Computed values

compound, symmetry, theory, average QTAIM charge of Tl [e], average QTAIM charge of Au [e], average QTAIM charge of S [e]
Au4S3Tl2, Pmmn, r2SCAN, 0.59, 0.08, -0.50